DFT results

amorphous InGaZnO4 of low density (5.53 g/cm³), Zn atom (neighbours O at 1.87, 1.91, 2.09 and 2.35 Å; H at 1.82 Å; nearest metal Ga at 3.08 Å; 1.82 Å from the defect) at interstitial H (charge 0; as H on metal; nearest metals Zn at 1.8 Å, Zn at 1.8 Å, Zn at 3.4 Å, Zn at 3.4 Å and Ga at 3.5 Å) by HSE06 on r2SCAN geometries (remark: a learned potential made the glass; this form is never the stable one in HSE06) => s-orbital spin population in the atom's PAW sphere -0.011 electrons, atomic p spin population (PAW sphere) 0.012 electrons, net spin of d character in the atom's projector augmented-wave sphere 0.055 electrons